Simulation summary

[isotropic Eliashberg theory in r²SCAN] NSi3Zr5 (space group P63/mcm): superconducting critical temperature Tc (isotropic Migdal–Eliashberg, r2SCAN, with any spin–orbit coupling correction) = 0.5 K
[r²SCAN+rVV10] CdSb4Sn2Zn (space group I-4): B0 = 47 GPa
[AMSET without the carriers' screening of phonons (r²SCAN's bands fitted to HSE06's, without spin-orbit coupling)] S2SeZn3 (space group Cc), temperature: 900, bands: hse06, carriers: holes, doping: 19: AMSET-predicted Seebeck coefficient α at nh = 10¹⁹ cm⁻³ and T = 900 K = 540 μV K⁻¹, (S²σ)_max for hole doping (AMSET, T = 900 K) = 19.7 μW/(cm K²), (S²σ)_max for hole doping along the highest-PF axis (AMSET, T = 900 K) = 21.0 μW/(cm K²), best-to-worst-axis S²σ ratio at 900 K from AMSET, at the hole concentration that maximises the best-axis S²σ = 1.2, peak p-type ZT at 900 K with an assumed lattice thermal conductivity = 1.03
[r2SCAN] BrCN3Tb2 (space group Cmmm): shear modulus = 35 GPa, modulus of elasticity in tension = 94 GPa
[r2SCAN] BiScS3 (space group R3c): mass density = 4.84 g cm⁻³, energy relative to the most stable decomposition products = 38 meV atom⁻¹, atomization energy per atom = 4.31 eV atom⁻¹
[r2SCAN] La3YTi4O14 (space group R-3m): B0 = 192 GPa
[HSE06] O4PbZr (space group P2/c): computed smallest direct band-gap energy Eg,dir = 3.43 eV
[HSE06] SrCu2O2 (space group I41/amd): formation energy per atom = -1.44 eV atom⁻¹
[r2SCAN] InNOZn (space group P3m1), temperature: 300: lattice thermal conductivity along the most conductive direction at 300 K (BTE, r2SCAN) = 25.17 W m⁻¹ K⁻¹, κL (avg., isotopically pure, 300 K, r2SCAN-BTE) = 22.45 W m⁻¹ K⁻¹, 4-phonon to total scattering rate ratio for heat-carrying modes (phonon BTE, r2SCAN, 300 K) = 10.3 %, Λ at κ_cum/κL = 0.5 (r2SCAN phonon BTE, 300 K) = 114.5 nm, κph,a (300 K, r2SCAN BTE) = 20.40 W m⁻¹ K⁻¹, lattice thermal conductivity along the b axis at 300 K (BTE, r2SCAN) = 20.40 W m⁻¹ K⁻¹
[r2SCAN] BaGa6Pd4 (space group P-6m2): B0 = 102 GPa
[r²SCANh] Pb2Ti3O8 (space group P21/m): V/N = 14.1 Å³/atom
[r2SCAN] B6NbTa4 (space group Cmmm), (131) surface plane: work function = 4.36 eV
[Boltzmann equation in the hybrid HSE06] AgAl2LiSe4 (space group I-4), temperature: 300: orientationally averaged κph at T = 300 K from the BTE with HSE06 force constants = 2.75 W m⁻¹ K⁻¹, phonon thermal conductivity κph in the direction where it is lowest, from the Boltzmann equation with HSE06 at 300 K = 2.60 W m⁻¹ K⁻¹, κph anisotropy ratio (max/min, 300 K, HSE06-BTE) = 1.09, average fractional linewidth Γ/ω at T = 300 K from the HSE06 phonon BTE = 2.72 %, κC/(κP + κC) at 300 K (phonon BTE, HSE06) = 3.54 %
[r²SCAN, for the best-conducting or the mean polarisation] Ir3Te8 (space group R-3): lowest plasmon energy ħω_p (highest-conductivity or averaged polarization) = 0.59 eV
[r2SCAN] CsCd4As3 (space group P4/mmm), (001) surface (remark: may be polar): surface energy γ = 0.47 J/m²
[r2SCAN] Mn3Pt12Ga (space group P4/mmm): V/N = 14.9 Å³/atom